DFT results

r2SCAN+rVV10 run on sphalerite-structure ZnO:(Li,Sc) with 25 at.% Li and 25 at.% Sc relative to all cations, no applied stress, one SQS realization with cell contents Zn₂₄Li₁₂Sc₁₂O₄₈ finished: mean Bader charge on Zn atoms = 1.25 e, mean Bader charge on Sc atoms = 2.00 e, mean Bader charge on Li atoms = 0.89 e, mean Bader charge on O atoms = -1.35 e
rev-vdW-DF2//r2SCAN+rVV10 run on a-HfO₂ (6.7 OH/nm²), reaction [C2H3O2]* + HfCp(NMe2)3 → NMe2* + [C2H3O2]Hf(C5H5)(NMe2)2* (HfCp(NMe2)3 = (cyclopentadienyl)tris(dimethylamido)hafnium) at a full inhibitor layer of acetic acid (bound by AcOH + OH* → C2H3O2* + H2O; 6.7 per nm²), less one molecule per cell,, supercell area of 1.19 nm² (remark: not checked against measurements; one patch of a glass that a learned potential made) finished: transition-state energy relative to the separated reactants = 2.00 eV, activation energy from the adsorbed state = 2.70 eV, reaction energy to the adsorbed products, relative to the separated reactants = 1.41 eV